First-principles data

r²SCAN predicts that Rh4NiIrAl6 in #139 has a softest optical mode frequency at q = 0 (negative if unstable) of 107.1 cm⁻¹. HISS gives ScTiNO2 in I212121 a softest optical mode frequency at q = 0 (negative if unstable) of -46.85 cm⁻¹. PET-OMat-S (machine-learned potential) predicts that Rb2CrCl4 in #139 has a softest optical mode frequency at q = 0 (negative if unstable) of 50.46 cm⁻¹. HSE predicts that HHgOF in Pnma (remark: doubtful: two programs disagree under PBEsol) has a softest optical mode frequency at q = 0 (negative if unstable) of -107.3 cm⁻¹. r²SCAN predicts that BeHg2ZnTe4 in #25 has a softest optical mode frequency at q = 0 (negative if unstable) of 25.49 cm⁻¹. GGA-PBEsol gives Gd2In in #194 a softest optical mode frequency at q = 0 (negative if unstable) of 50.60 cm⁻¹. HSE predicts that Pt5In in #189 has a softest optical mode frequency at q = 0 (negative if unstable) of 47.09 cm⁻¹. GGA-PBEsol predicts that Sc3Zr in #221 has a softest optical mode frequency at q = 0 (negative if unstable) of 136.1 cm⁻¹, a λep of 0.665 and an electronic mean free path at room temperature of 1.889 nm. r²SCAN gives Ba2Ga2O5 in #12 a softest optical mode frequency at q = 0 (negative if unstable) of 72.08 cm⁻¹, an ε∞ (isotropic average) of 3.843 and a long-wavelength index of refraction (isotropic average) of 1.960. r²SCAN predicts that TaV2C2 in #166 has a softest optical mode frequency at q = 0 (negative if unstable) of 159.8 cm⁻¹. GGA-PBEsol predicts that MgLiCuSnS4 in #82 (+2% biaxial strain in the (001) plane) has a softest optical mode frequency at q = 0 (negative if unstable) of 81.03 cm⁻¹. r²SCAN gives YRu2P2 in #139 (+1.12% shear strain between [100] and [001]) a softest optical mode frequency at q = 0 (negative if unstable) of 96.39 cm⁻¹. SevenNet-0 (machine-learned potential) predicts that BaCaNi in #11 (-1% uniaxial strain along [100]) (remark: doubtful: it relaxed to a cell whose proportions differ from the given one's by over 8%) has a softest optical mode frequency at q = 0 (negative if unstable) of -67.47 cm⁻¹. GGA-PBEsol predicts that Cs4ClBr3 in Pm-3m (on the lattice of Fr4ClBr3) has a softest optical mode frequency at q = 0 (negative if unstable) of 27.40 cm⁻¹, an ε∞ (isotropic average) of 2.524, a long-wavelength index of refraction (isotropic average) of 1.589 and a birefringence Δn (ne − no) of 0.000. SOGGA gives InGa2BSb3P in #8 a softest optical mode frequency at q = 0 (negative if unstable) of 22.53 cm⁻¹. GGA-PBEsol gives InGa3PAs3 in Pmm2 a softest optical mode frequency at q = 0 (negative if unstable) of 50.76 cm⁻¹. GGA-PBEsol predicts that Mo2Ti3Mn in #166 has a softest optical mode frequency at q = 0 (negative if unstable) of 35.51 cm⁻¹. r²SCAN predicts that SnSi2 in #119 (at 6 GPa) has a softest optical mode frequency at q = 0 (negative if unstable) of 62.36 cm⁻¹, a lattice thermal conductivity at room temperature, averaged over x, y and z of 47.51 W m⁻¹ K⁻¹, a basal-plane (⊥ c) lattice thermal conductivity at room temperature of 53.22 W m⁻¹ K⁻¹ and an orientation-averaged phonon thermal conductivity at room temperature for isotopically pure material of 52.90 W m⁻¹ K⁻¹. r²SCAN gives Al3NP2 in #156 a softest optical mode frequency at q = 0 (negative if unstable) of 99.88 cm⁻¹. PET-OMat-S (machine-learned potential) predicts that SnGe4C in I-4m2 (at 1 GPa) has a softest optical mode frequency at q = 0 (negative if unstable) of 52.23 cm⁻¹. rev-vdW-DF2 gives SnPtS2Se2 in #164 (+2% biaxial strain in the (0001) plane, other dimensions held) a softest optical mode frequency at q = 0 (negative if unstable) of 26.74 cm⁻¹. r²SCAN gives cubic perovskite KTaO3 (+1.2% shear strain between [110] and [001]) a softest optical mode frequency at q = 0 (negative if unstable) of -41.79 cm⁻¹. GGA-PBEsol gives Ir5RhSi4 in #12 (+1.2% biaxial strain in the (001) plane) a softest optical mode frequency at q = 0 (negative if unstable) of 78.74 cm⁻¹. GGA-PBEsol predicts that TiIrGe in P-6m2 (+1.5% uniaxial strain along [0001]) has a softest optical mode frequency at q = 0 (negative if unstable) of 105.9 cm⁻¹. LAK predicts that YScAlN3 in #156 has a softest optical mode frequency at q = 0 (negative if unstable) of 148.6 cm⁻¹. GGA-PBEsol gives MgTaRu2 in P4/mmm a softest optical mode frequency at q = 0 (negative if unstable) of 105.8 cm⁻¹. r²SCAN gives Ca4AsSe2Cl in I4/mmm a softest optical mode frequency at q = 0 (negative if unstable) of 89.40 cm⁻¹, a lattice thermal conductivity at room temperature, averaged over x, y and z of 7.550 W m⁻¹ K⁻¹, a basal-plane (⊥ c) lattice thermal conductivity at room temperature of 8.811 W m⁻¹ K⁻¹, a κL,c(300 K) of 5.029 W m⁻¹ K⁻¹ and an orientation-averaged phonon thermal conductivity at room temperature for isotopically pure material of 7.783 W m⁻¹ K⁻¹. HSE gives Zr2InAl in #123 (+1% biaxial strain in the (100) plane) a softest optical mode frequency at q = 0 (negative if unstable) of 96.58 cm⁻¹. MACE-MPA-0 (machine-learned potential) gives HfAgSn in P63mc a softest optical mode frequency at q = 0 (negative if unstable) of 75.31 cm⁻¹. rVV10 predicts that AuBO2 in #15 has a softest optical mode frequency at q = 0 (negative if unstable) of 87.43 cm⁻¹. SevenNet-l3i5 (machine-learned potential) predicts that PdNiIn in #129 (on the lattice of PdNiGe) has a softest optical mode frequency at q = 0 (negative if unstable) of 27.39 cm⁻¹. PET-OMAD-S (machine-learned potential) predicts that AlTe in Fm-3m (+0.75% uniaxial strain along [001]) has a softest optical mode frequency at q = 0 (negative if unstable) of 143.6 cm⁻¹.